Task: estimate the r2SCAN+rVV10 result for a surface Mo atom (bonded to 10 Mo, and to N of the adsorbate; 0.1 Å above the adsorbate-free surface's top heavy atom; one of 5 alike) beside reacted W(NtBu)2(NMe2)2 (split into C10H24N3W (on Mo) and C2H6N (on Mo)) on clean Mo(110) surface (surface concentration Γ = 0.65 nm⁻²) (remark: other products may be lower).
Answer: shortest bond length Mo-Mo 2.67 Å, longest bond length Mo-Mo 3.23 Å and bond length Mo-N (to the adsorbate) 2.34 Å